Calculated properties

BaNd₂PdO₅ in #127
functional: GW (G₀W₀@r²SCAN)
remark: 4f levels left out
calculated Eg (direct): 4.26 eV
VBM quasiparticle weight Z: 0.75
QP renormalization factor Z_CBM: 0.76